r2SCAN gives Pt2HgGa in P4/mmm a volume of 16.2 Å3/atom. r2SCAN gives YFeNi4 in Cmmm, orthorhombic a volume of 13.6 Å3/atom. r²SCAN+rVV10 gives Ge3SeS2 in C2/m, monoclinic a volume of 22.2 Å3/atom. r²SCAN+rVV10 gives MgSn2Sb2 in Cmc21, orthorhombic a volume of 28.5 Å3/atom.